the reaction Ti(N(CH3)2)3(NH2)(Cp)* → Ti(N(CH3)2)3(Cp)* + NH2* on N/Ti-terminated TiN(100)
functional: r2SCAN+rVV10//rev-vdW-DF2
remark: this method puts whole depositions too far uphill
reaction energy with each species adsorbed separately: -0.03 eV

amorphous Al2O3 on an amorphous SiO2 substrate, O atom (bonded to 3 Al at 1.78 to 1.88 Å; 2.5 Å from the defect's centre; 3.1 Å into the amorphous Al2O3 from the interface) at an O vacancy (charge 0; 3.7 Å into the amorphous Al2O3 from the interface) in a stack
functional: PBEsol ΔSCF on HSE06 geometries
remark: atoms' shifts narrowly missed their lab check; one small model of the interface
ΔEB(O 1s) referenced to the average line position inside the a-Al2O3 layer without the defect: -0.42 eV
oxygen 1s chemical shift excluding final-state screening, referred to the average photoemission line inside the amorphous Al2O3 film without the defect: -0.11 eV
final-state term in ΔEB(O 1s), taking the interior mean of the defect-free amorphous Al2O3 as zero: -0.31 eV

wurtzite ZnO [P63mc], Te on O's site, net spin 0 μB at charge +6 and 1 μB at charge +5
functional: DFT-HSE06
remark: the same atoms are lower as another defect; it has rearranged away from the named sites; one charge is never the lowest (negative U); an unsure charge correction
mass-weighted displacement ΔQ between charge states +6 and +5: 14.80 amu^½ Å
largest single-atom relaxation between charge states +6 and +5: 1.02 Å

N_O with added F near the a-HfO2/a-In2O3 interface, distance from interface 1 into the amorphous In2O3: 0.6 Å
functional: DFT-HSE06
remark: one site in one model
total spin magnetic moment (q = +2): 2 μ_B
maximum Hirshfeld spin moment on a single atom (N), charge state +2: 1.01 μ_B

bixbyite In2O3 [#206], As dopant on an O site, charge +2, spin 1/2, about C1 symmetry, nucleus: In with 4 O at 2.06 to 2.17 Å and 1 As at 2.43 Å, 2.43 Å from the atom with the most spin
functional: DFT-HSE06
remark: this charge is never the stable one; the isotropic part lacks core polarization
smallest-magnitude principal component of the indium-115 hyperfine interaction: -102 MHz
¹¹⁵In A-tensor principal component (middle in magnitude): -110 MHz
¹¹⁵In HFC tensor principal value of greatest magnitude: -117 MHz

Ti(N(CH3)2)2Cl2 adsorbed on Si-terminated C54-TiSi2(111) precovered with 8.8 Cl per nm², cell cross-section 1.36 nm^2
functional: RPBE//rev-vdW-DF2
remark: the same calculation in rev-vdW-DF2 missed its lab check on clean surfaces; the surface itself rearranges; the layer rearranges into a lower form than its reference; the search may have missed a lower arrangement of the layer; may include a further rebuilding of the surface; it binds differently on the clean surface
ΔE_ads relative to the clean surface (positive = weaker adsorption): 0.22 eV

β-Si3N4(0001) with 6.0 Si-H and 6.0 NH per nm², etch step (*N)2(*NH)SiH + HF(g) + HF(g) → (*N)2SiHF···*NH2 + HF(g) (HF adding across the Si-N back bond (to *NH), with a second HF as the proton's relay), 1.50 nm² cell
functional: transition-state theory on HSE06-D3(BJ)//r2SCAN+rVV10
remark: r2SCAN+rVV10 missed its lab check on barriers; the products lie above the transition state
log10 of the elementary-step rate constant in s⁻¹ from the adsorbed state at T = 25 °C: 0.1
log10 of the elementary-step rate constant in s⁻¹ from the adsorbed state at T = 250 °C: 5.1
log10 of the elementary-step rate constant in s⁻¹ from the adsorbed state at T = 600 °C: 7.7

interstitial O near the interface of amorphous Al2O3 on amorphous InGaZnO4, 1.5 Å into the amorphous InGaZnO4 from interface 2, bonded to 1 In + 2 O at charge +2, bonded to 1 Al + 1 Ga + 1 In + 1 Zn at charge -2
functional: DFT-r2SCAN
remark: one site in one model; its depth differs with its charge; the same calculation in HSE06 missed its lab check
effective electron correlation energy, U_eff, of the defect in charge state 0: 0.06 eV